Calculated properties

Calculations on SnSeTe [Pnma] with r2SCAN yield a unit cell dimension a of 16.52 angstrom, a b of 4.079 angstrom and a c of 6.046 angstrom.
Calculations on silicon incorporated on the nitrogen sublattice (SiN) in H6NC2OCl [P2_1/m] (1/4 substitution) with HSE06+D3(BJ) yield a calculated E_gap (HOMO-LUMO) of 2.505 eV, a total spin magnetic moment of the cell of 1 μ_B and a largest local magnetic moment (spin contribution) of 0.239 μ_B.
Calculations on KSmTe2 [R-3m] with PBEsol yield a magnetic moment per atom of 1.25 μB per atom.
Calculations on Sc2IrCrO8 [Cmmm] with PBEsol yield a density of states N(E) averaged over approximately EF ± 0.4 eV of 0.456 states/eV per atom, a spin polarization near EF of 20.12 % and a largest local magnetic moment (spin contribution) of 1.369 μ_B.
Calculations on a 2D sheet of Mo2VS3Se3 [Cm] (1 ML) with r2SCAN+D3(BJ) yield a density of states N(E) averaged over approximately EF ± 0.2 eV of 0.416 states/eV per atom.
With vdW-DF2, we obtain for the (11-20) MoGeO2 surface [R-3m] (4.2 Å slab) a calculated electronic band gap of 0.00 eV.
With HSE06, we obtain for gallium incorporated on the beryllium sublattice (GaBe) (next to 10 Be, 1 Ni and 3 Zn) in Be6NiZn [R-3m] (1/24 substitution) a density of states N(E) averaged over approximately EF ± 0.4 eV of 0.151 states/eV per atom.
Calculations on boron incorporated on the nitrogen sublattice (BN) (site 4 of 4) in Ta7NbN4 [P3m1] (1/16 substitution) with MACE-MPA-0 (machine-learned potential) yield a ΔE_sub of 1.53 eV.